Calculated properties

r2SCAN+U predicts that La2FeSbO7 [Imma] (at 600 K) has a median heat-carrier MFP of 7.4 nm, a thermal-conductivity-weighted median phonon group velocity of 3.0 km/s and a median lifetime of the phonons responsible for heat conduction of 2.1 ps. r²SCAN predicts that MgS [No. 160] has a NLO coefficient d_powder of 0.65 pm/V, a d_max for E(2ω) ∥ E(ω) of 0.89 pm/V and a Miller's rule coefficient Δ of 0.031 pm/V. r2SCAN with spin–orbit coupling gives Ba2SiTe4 [No. 11] a thermopower S (undoped, best-conducting direction, 600 K) of 435 μV K⁻¹, a thermopower S (undoped, best-conducting direction, 900 K) of 299 μV K⁻¹, an intrinsic Seebeck coefficient along the second most conductive axis at 600 K of -730 μV K⁻¹, an intrinsic Seebeck coefficient along the second most conductive axis at 900 K of -570 μV K⁻¹, a 600 K undoped thermopower along the axis of third-highest σ of 786 μV K⁻¹ and a 900 K undoped thermopower along the axis of third-highest σ of 489 μV K⁻¹. r2SCAN and r2SCAN+rVV10 predicts that AuAl5Te8 [No. 111] has a largest ωLO among the polar modes of 365 1/cm. r2SCAN+U predicts that Ca(VO)2(PO4)2 [Fdd2] (at 600 K) has a frequency ω at which the normalized cumulative κL of 100 nm grains reaches 50% of 84 1/cm and a frequency ω at which the normalized cumulative κL of 100 nm grains reaches 90% of 856 1/cm. r2SCAN with spin–orbit coupling gives electrons in Cu2GaAlTe4 [I-42m] (remark: The undoped crystal's own electrons and holes change the coefficient by 10 μV/K or more up to 10¹⁸ per cm³ at 600 K and up to 10¹⁹ at 900 K, and the second set's often at heavier doping and lower temperature too. Those values hang on the gap, and on giving electrons and holes the same relaxation time. r2SCAN usually makes a gap too narrow. HSE06 gives these bands a gap of 0.88 eV) an absolute Seebeck coefficient S(T = 600 K) at doping level N = 1e+18 cm⁻³ of -341 μV K⁻¹, an absolute Seebeck coefficient S(T = 600 K) at doping level N = 1e+19 cm⁻³ of -268 μV K⁻¹ and an absolute Seebeck coefficient S(T = 600 K) at doping level N = 1e+20 cm⁻³ of -113 μV K⁻¹. r2SCAN+rVV10 and r2SCAN predicts that SeF [No. 1] has a largest longitudinal piezoelectric stress constant of 0.57 C/m2, an unsigned hydrostatic piezo coefficient dh of 33.5 pC/N, a maximum longitudinal piezoelectric voltage coefficient g33* of 825 mV m/N, a highest thickness coupling coefficient k_t² of 30.1 % and a highest thickness-shear piezoelectric coupling K² of 17.5 %. HSE predicts that the Al 2p3/2 core level of Al4Sb3As [P-43m] has a VBM-referenced binding energy (BE) of 72.93 eV. r²SCAN gives YAgW2O8 [No. 12] a largest ωLO among the polar modes of 961 1/cm. r²SCAN predicts that Gd2Si2O7 [No. 92] (at 600 kelvin) has a κL along a of 2.4 W m⁻¹ K⁻¹, a κ_lat (b axis) of 2.4 W m⁻¹ K⁻¹ and a phonon thermal conductivity parallel to c of 2.6 W m⁻¹ K⁻¹. r2SCAN+U and HSE06 predicts that Mg2MoO4 [No. 91] has a highest thickness-shear piezoelectric coupling K² of 0.0 %, a maximum effective transverse piezoelectric coefficient e31,f of 0.04 C/m2 and an energy-harvesting figure of merit FOM_max of 0 GPa. r²SCAN gives Zr8C5N3 [No. 166] a phonon energy ħω below which 50% of the resistivity ρ(77 K) arises of 23 meV. r2SCAN with spin–orbit coupling predicts that mobile electrons in Rb2Ba3Cu2Sb2S10 [No. 12] has a peak τ-scaled power factor σS²/τ at 300 K of 12 ×10¹⁰ W/(m K² s), a peak τ-scaled power factor σS²/τ at 600 K of 16 ×10¹⁰ W/(m K² s) and a peak τ-scaled power factor σS²/τ at 900 K of 17 ×10¹⁰ W/(m K² s). r2SCAN with spin–orbit coupling predicts that p-type transport in Sb2S3 [No. 166] (remark: The undoped crystal's own electrons and holes change the coefficient by 10 μV/K or more up to 10¹⁸ per cm³ at 600 K and up to 10¹⁹ at 900 K, and the second set's often at heavier doping and lower temperature too. Those values hang on the gap, and on giving electrons and holes the same relaxation time. r2SCAN usually makes a gap too narrow. HSE06 gives these bands a gap of 0.70 eV) has an absolute Seebeck coefficient S(T = 900 K) at doping level N = 1e+18 cm⁻³ of 9 μV K⁻¹, an absolute Seebeck coefficient S(T = 900 K) at doping level N = 1e+19 cm⁻³ of 322 μV K⁻¹, an absolute Seebeck coefficient S(T = 900 K) at doping level N = 1e+20 cm⁻³ of 338 μV K⁻¹ and an absolute Seebeck coefficient S(T = 900 K) at doping level N = 1e+21 cm⁻³ of 161 μV K⁻¹. r²SCAN predicts that Zn2SnGeN4 [No. 82] (at 300 kelvin) has a median heat-carrier MFP of 270 nm, a thermal-conductivity-weighted median phonon group velocity of 3.7 km/s and a median lifetime of the phonons responsible for heat conduction of 70 ps. r2SCAN and r2SCAN+rVV10 gives LiTcO4·3H2O [P63mc] (remark: signs depend on the cell's orientation) an electronic contribution to the electro-optic coefficient r13 of -0.54 pm/V, an electronic contribution to the electro-optic coefficient r33 of -0.18 pm/V and an electronic contribution to the electro-optic coefficient r51 of -0.59 pm/V. r2SCAN+rVV10 gives AuBrF6 [No. 4] a specific isochoric heat capacity cv at T = 298 K of 0.427 J g⁻¹ K⁻¹. r2SCAN+U gives Na4FeO3 [No. 9] (at 300 kelvin) a lattice heat conductivity of 1.9 W m⁻¹ K⁻¹, a lattice thermal conductivity κl in the absence of isotopic disorder of 1.9 W m⁻¹ K⁻¹, a κL at 100 nm grain size of 1.6 W m⁻¹ K⁻¹, a lattice thermal diffusivity αL of 0.77 mm²/s, a volumetric heat capacity at constant volume of 2.42 MJ/(m³ K) and an anharmonic phonon linewidth as a percentage of phonon frequency (weighted by heat capacity) of 3.5. r²SCAN predicts that VPt3 [No. 221] (at 300 kelvin) has a 50% quantile of the κL-weighted phonon frequency distribution of 75 1/cm and a 90% quantile of the κL-weighted phonon frequency distribution of 150 1/cm. r²SCAN gives Sm2SnS5 [No. 55] (remark: without LO-TO splitting) a highest Γ-point phonon frequency of 341 1/cm. r²SCAN gives La2Cu2O5 [No. 84] (at 300 kelvin) an a-axis lattice thermal conductivity of a single 100 nm grain of 3.9 W m⁻¹ K⁻¹, a κL along b in a single 100 nm grain of 3.9 W m⁻¹ K⁻¹ and a grain-interior phonon thermal conductivity parallel to c at 100 nm grain size of 4.8 W m⁻¹ K⁻¹. r2SCAN+rVV10 predicts that CsHo2Ag3Te5 [No. 63] has a specific isochoric heat capacity cv at T = 298 K of 0.189 J g⁻¹ K⁻¹. r2SCAN+rVV10 gives Sn(SO4)2·2H2O [No. 14] an average Sn vibrational frequency ωav of 198 1/cm, an average H vibrational frequency ωav of 1605 1/cm, an average S vibrational frequency ωav of 682 1/cm and an average O vibrational frequency ωav of 508 1/cm. r2SCAN+rVV10 gives NaAcPo2 [No. 166] (at 300 kelvin) a frequency ω at which the normalized cumulative κL of 100 nm grains reaches 50% of 36 1/cm and a frequency ω at which the normalized cumulative κL of 100 nm grains reaches 90% of 75 1/cm. HSE06 with spin–orbit coupling predicts that mobile electrons in Ge3TeSe2 [No. 11] has an absolute Seebeck coefficient S(T = 300 K) at doping level N = 1e+18 cm⁻³ of -391 μV K⁻¹, an absolute Seebeck coefficient S(T = 300 K) at doping level N = 1e+19 cm⁻³ of -204 μV K⁻¹, an absolute Seebeck coefficient S(T = 300 K) at doping level N = 1e+20 cm⁻³ of -68 μV K⁻¹ and an absolute Seebeck coefficient S(T = 300 K) at doping level N = 1e+21 cm⁻³ of -49 μV K⁻¹. r2SCAN+rVV10 predicts that Ba4O3 [No. 215] (at 300 kelvin) has a lattice heat conductivity of 6.1 W m⁻¹ K⁻¹, a lattice thermal conductivity κl in the absence of isotopic disorder of 6.1 W m⁻¹ K⁻¹, a κL at 100 nm grain size of 3.9 W m⁻¹ K⁻¹, a lattice thermal diffusivity αL of 4.9 mm²/s, a volumetric heat capacity at constant volume of 1.24 MJ/(m³ K) and an anharmonic phonon linewidth as a percentage of phonon frequency (weighted by heat capacity) of 1.8. r2SCAN+rVV10 gives RbMgScCl6 [P-31c] a F_vib(50 K) of 30 meV atom⁻¹, a F_vib(100 K) of 25 meV atom⁻¹, a F_vib(200 K) of 3 meV atom⁻¹, a F_vib(298 K) of -30 meV atom⁻¹, a F_vib(600 K) of -172 meV atom⁻¹ and a F_vib(1000 K) of -421 meV atom⁻¹. r2SCAN+U gives Zn2Fe3CrO8 [R-3m] (at 300 K) a 50% quantile of the κL-weighted phonon frequency distribution of 64 1/cm and a 90% quantile of the κL-weighted phonon frequency distribution of 149 1/cm. r²SCAN predicts that Co2Pd2AsP [No. 99] has a temperature coefficient of resistivity at 300 K of 0.36 % per K, a volume resistivity at 77 K of 4.8 μΩ·cm, a 300 K resistivity of a 8 nm line along the most conductive of the three axes of 73 μΩ·cm, a current-weighted electron mean free path at 300 K of 14 nm, a Drude lifetime τD at T = 300 K of 27 fs and an electronic heat conductivity λe at 300 K by the Wiedemann–Franz–Lorenz law of 27 W m⁻¹ K⁻¹. HSE06 with spin–orbit coupling predicts that mobile electrons in SrAs2O6 [No. 193] has an absolute Seebeck coefficient S(T = 300 K) at doping level N = 1e+18 cm⁻³ of -396 μV K⁻¹, an absolute Seebeck coefficient S(T = 300 K) at doping level N = 1e+19 cm⁻³ of -205 μV K⁻¹ and an absolute Seebeck coefficient S(T = 300 K) at doping level N = 1e+20 cm⁻³ of -66 μV K⁻¹. r2SCAN with spin–orbit coupling gives CuC2NH2Br [P-1] (remark: The undoped crystal's own electrons and holes change the coefficient by 10 μV/K or more up to 10¹⁹ per cm³ at 900 K, and the second set's often at heavier doping and lower temperature too. Those values hang on the gap, and on giving electrons and holes the same relaxation time. r2SCAN usually makes a gap too narrow. HSE06 gives these bands a gap of 2.04 eV) a thermopower S (undoped, best-conducting direction, 600 K) of -317 μV K⁻¹, a thermopower S (undoped, best-conducting direction, 900 K) of -168 μV K⁻¹, an intrinsic Seebeck coefficient along the second most conductive axis at 600 K of 36 μV K⁻¹, an intrinsic Seebeck coefficient along the second most conductive axis at 900 K of -51 μV K⁻¹, a 600 K undoped thermopower along the axis of third-highest σ of 423 μV K⁻¹ and a 900 K undoped thermopower along the axis of third-highest σ of 230 μV K⁻¹. r²SCAN predicts that ZrTi2Ni9 [R-3m] (remark: without LO-TO splitting) has a highest Γ-point phonon frequency of 292 1/cm.